Computed values

compound  case  theory  remark  electric quadrupole coupling constant C_Q of the O-17 nucleus [MHz]
am-InGaZnO4  O atom (bonded to 2 In, 1 Ga and 1 Zn; 3.49 Å from the defect) at interstitial H (charge +1; as a hydroxyl; nearest metals Ga at 2.5 Å, Zn at 2.6 Å, Zn at 2.7 Å, In at 2.7 Å and Zn at 3.1 Å)  LAK on r²SCAN geometries  such values missed their lab check; a learned potential made the glass  4.12